Compound & System & Functional & Remark & Result \\
\hline
an O vacancy near the interface of HfO2/SiO2 on Si0.75Ge0.25(001) strained to Si & 0.1 Å into the amorphous SiO2 from interface 1, the upper (001) face of Si0.75Ge0.25 against SiO2, at a site bonded to 2 Si & TASK & one site in one model; one charge is only metastable; the same calculation in HSE06 missed its lab check & thermodynamic charge-state transition energy (0/-1) from the valence band top of Si0.75Ge0.25 3.09 eV; thermodynamic charge-state transition energy (0/-2) from the valence band top of Si0.75Ge0.25 2.11 eV; thermodynamic charge-state transition energy (-1/-2) from the valence band top of Si0.75Ge0.25 1.12 eV \\
interstitial H near the interface of SiO2 on Si0.75Ge0.25(001) strained to Si & 5.4 Å into the amorphous SiO2 from interface 1, bonded to 1 O at charge +1, bonded to 1 Si at charge -1 & TASK & one site in one model; its depth differs with its charge; the same calculation in HSE06 missed its lab check & thermodynamic charge-state transition energy (+1/-1) from the valence band top of Si0.75Ge0.25 0.16 eV \\
Si vacancy near the interface of pseudomorphic Si0.75Ge0.25 on Si(001) & 2.0 Å into Si from interface 1, 4-fold Si-coordinated site & HISS & one site in one model; one charge is only metastable; a nearby site is lower; a lower state of another sort isn't counted; the same calculation in HSE06 missed its lab check & thermodynamic charge-state transition energy (+2/+1) from the valence band top of Si0.75Ge0.25 -0.15 eV \\